First-principles data

When the (100) surface of CsLiMgS2 (I-4m2) (6.2 Å film) is calculated with HSEsol, the electron affinity χ is 2.51 eV.
When a two-dimensional (2D) nanosheet of HgI2 is calculated with DFT (PBEsol), the electron affinity χ is 4.38 eV.
We ran DFT (PBEsol) on a (100) film of SrZnAsF (about 8 Å thick) and found that its electron affinity χ is 2.59 eV.
When Ti2V2O7(010) (P-1) (10.0 Å film) is calculated with r2SCAN+rVV10, the electron affinity χ is 5.19 eV.
We ran DFT (PBEsol) on Cd3Mg2S4Se(010) (Imm2) (8.2 Å film) and found that its electron affinity χ is 4.02 eV.
When Ga2In2N3As(010) (Cm) (3.4 Å film) is calculated with DFT (PBEsol), the electron affinity χ is 3.69 eV.
When SnSi2Ge3(100) (C2/m) (17.2 Å film, hydrogen-capped) is calculated with HSE06 hybrid DFT, the electron affinity χ is 3.62 eV.
When NbCuO3(010) (P-1) (18.0 Å film) is calculated with HSE06 hybrid DFT, the electron affinity χ is 3.76 eV.
When InSrClBr2(010) (P2_1/m) (14.1 Å film) is calculated with r2SCAN meta-GGA, the electron affinity χ is 2.25 eV.
We ran rMS-RPBEl on Al3Ga2AsSb4(010) (Cm) (6.4 Å film) and found that its electron affinity χ is 4.68 eV.
We ran DFT (PBEsol) on the (010) surface of Mg2CdZnO4 (Cm) (6.7 Å film) and found that its electron affinity χ is 4.00 eV.
We ran r2SCAN+D3(BJ) on a two-dimensional (2D) nanosheet of GaIn3Te2Se2 (Pm) (1 layer) (remark: doubtful) and found that its electron affinity χ is 4.32 eV.